At the r²SCAN on r²SCAN+rVV10 geometries level, a surface Zn atom (bonded to 4 O, and to F of the adsorbate; 1.0 Å below the adsorbate-free surface's top heavy atom) beside reacted NF3 (split into NO (with O from the slab, on O) and 3 × F (on Zn)) on hydroxylated wurtzite ZnO(0001) (5.6 bridging OH/nm²) (coverage 0.92 × 10¹⁴ cm⁻²) (remark: the slab has an unscreened polarization field; other products may be lower) shows a ground-state q_Bader(Zn) of 1.39 e and a Bader charge on core-ionised Zn, counting the hole's positive charge of 1.98 e.